Within WC, AlAgGeSe3S (P1) is found to have an excess enthalpy over a mechanical mixture of I-4 AgAlGeSe4 and I-4 AgAlGeS4 of 1.881 meV atom⁻¹.